Calculated properties

formula, space group, system, method, remark, result
Nd3SrN, "Pm-3m, #221", -, LDA+U, -, density of electronic states g(E) within roughly 0.2 eV on either side of the Fermi level 1.179 states/eV per atom; spin polarization near the Fermi level -12.30 %; maximum spin magnetic moment on a single atom 3.016 μ_B
cobalt monosilicide, "C2/m, #12", fixed PtSi cell, LDA, -, density of electronic states g(E) within roughly 0.2 eV on either side of the Fermi level 0.821 states/eV per atom; ⟨v_F⟩ 3.408 10⁵ m/s
Hf2GaPb3, "P-4m2, #115", 3 GPa, rSCAN, -, density of electronic states g(E) within roughly 0.2 eV on either side of the Fermi level 0.583 states/eV per atom
In4LaCd, "P4/mmm, #123", -, r2SCAN, -, density of electronic states g(E) within roughly 0.2 eV on either side of the Fermi level 0.566 states/eV per atom
IrNiSn4, "P4/mmm, #123", fixed CoNiSn4 cell, r2SCAN, -, density of electronic states g(E) within roughly 0.2 eV on either side of the Fermi level 0.252 states/eV per atom; Drude plasma energy ħω_p averaged over directions 5.159 eV; unscreened plasma energy in the basal plane 5.350 eV; Drude plasma energy ħω_p along the c axis 4.753 eV; ⟨ρλ⟩ (orientational average) 17.81 10⁻¹⁶ Ω m²; (ρλ)_ab 16.34 10⁻¹⁶ Ω m²
YPd, "Cmcm, #63", -, r2SCAN+rVV10, -, density of electronic states g(E) within roughly 0.2 eV on either side of the Fermi level 0.633 states/eV per atom
BaScMg, "Imma, #74", -, LDA, -, density of electronic states g(E) within roughly 0.2 eV on either side of the Fermi level 1.754 states/eV per atom
SnSiC, P-3m1, +3% uniaxial strain along [1-100], PBEsol, -, density of electronic states g(E) within roughly 0.2 eV on either side of the Fermi level 0.138 states/eV per atom; E_strained − E_unstrained 8.060 meV atom⁻¹; uniaxial stress σ (positive in tension) 4.735 GPa
plutonium trichloride, "P63/m, #176", biaxially strained by +4.5% in the (0001) plane, WC, doubtful, density of electronic states g(E) within roughly 0.2 eV on either side of the Fermi level 2.080 states/eV per atom; spin polarization near the Fermi level 100 %
LaZrCo2Ga2, "P-3m1, #164", -, HSE06, -, density of electronic states g(E) within roughly 0.2 eV on either side of the Fermi level 0.584 states/eV per atom
hexagonal titanium diboride, -, biaxially strained by +1.2% in the (10-10) plane, rSCAN, -, density of electronic states g(E) within roughly 0.2 eV on either side of the Fermi level 0.136 states/eV per atom; E_strained − E_unstrained 5.106 meV atom⁻¹; mean in-plane normal stress in the tension-positive convention 7.637 GPa
ZnTl2SnSb4, "I-42m, #121", -, r2SCAN, -, density of electronic states g(E) within roughly 0.2 eV on either side of the Fermi level 0.039 states/eV per atom
InPtPd2, "P4/mmm, #123", -, HSE03, -, density of electronic states g(E) within roughly 0.2 eV on either side of the Fermi level 0.565 states/eV per atom; ⟨v_F⟩ 4.668 10⁵ m/s
Ti3WRu4, "Pmmm, #47", -, PBEsol, -, density of electronic states g(E) within roughly 0.2 eV on either side of the Fermi level 0.882 states/eV per atom; VRH shear modulus G 90.83 GPa; Young's modulus E in the Hill approximation 243.5 GPa; Hill-averaged Poisson ratio 0.341; longitudinal sound speed in the polycrystalline material 5.942 km/s; polycrystalline transverse sound velocity 2.921 km/s
ScPdCuGe2, "I-4m2, #119", biaxially strained by -3.6% in the (001) plane, r2SCAN, -, density of electronic states g(E) within roughly 0.2 eV on either side of the Fermi level 0.360 states/eV per atom; E_strained − E_unstrained 22.53 meV atom⁻¹; mean in-plane normal stress in the tension-positive convention -6.372 GPa
Ta2V2C3, R3m, on the lattice of Ta2Nb2C3, r2SCAN, -, density of electronic states g(E) within roughly 0.2 eV on either side of the Fermi level 0.493 states/eV per atom
MgAg2Sn, P4/mmm, -, rSCAN, -, density of electronic states g(E) within roughly 0.2 eV on either side of the Fermi level 0.302 states/eV per atom
Hf4Ga2CN, P-3m1, -, PBEsol, "doubtful: the average over energy may be far from the value at the Fermi level itself, and can even change the other way", density of electronic states g(E) within roughly 0.2 eV on either side of the Fermi level 0.332 states/eV per atom
Ba2Cu3Ga, "Pmm2, #25", -, BEEF-vdW, -, density of electronic states g(E) within roughly 0.2 eV on either side of the Fermi level 0.660 states/eV per atom
PrRhSi, "P4/nmm, #129", -, PBEsol, -, density of electronic states g(E) within roughly 0.2 eV on either side of the Fermi level 2.097 states/eV per atom; spin polarization near the Fermi level 86.30 %; maximum spin magnetic moment on a single atom 2.068 μ_B
TiCr5, "C2/m, #12", -, SCAN, -, density of electronic states g(E) within roughly 0.2 eV on either side of the Fermi level 0.627 states/eV per atom
osmium disilicide, "Fm-3m, #225", -, SCAN, -, density of electronic states g(E) within roughly 0.2 eV on either side of the Fermi level 0.637 states/eV per atom; ⟨v_F⟩ 6.594 10⁵ m/s
MgCdInBi, "Pmmm, #47", "uniaxially strained by -2.4% along [001], zero transverse strain", HSE06, -, density of electronic states g(E) within roughly 0.2 eV on either side of the Fermi level 0.342 states/eV per atom; ⟨v_F⟩ 10.10 10⁵ m/s
YRuCu, "Imma, #74", biaxially strained by -1% in the (001) plane, N12, -, density of electronic states g(E) within roughly 0.2 eV on either side of the Fermi level 0.608 states/eV per atom